DFT results

reaction MoHCp(CO)3* → MoHCp(CO)2* + CO* on Mo(110) precovered with 11.4 H per nm², slab area 1.75 × 10⁻¹⁴ cm² per cell by RPBE//rev-vdW-DF2 (remark: the saddle has no imaginary mode on a rigid slab; DFT didn't follow the whole path; the saddle is mainly another motion than the bond's breaking; the top lies below the separated reactants or products) => ETS relative to the gas-phase reactant -1.74 eV, difference in gas-referenced transition-state energy between the covered and clean surfaces (covered − clean) 1.14 eV
elementary step HCOOH* → COOH* + H* on the Ru(10-15) surface precovered by 1.2 chd nm⁻², 1.69 nm² cell, chd: 1,3-cyclohexadiene by rev-vdW-DF2 (remark: this method missed its lab check on clean surfaces' barriers; any barrier to entering the layer is left out; the saddle is mainly another motion than the bond's breaking) => ETS relative to the gas-phase reactant -0.96 eV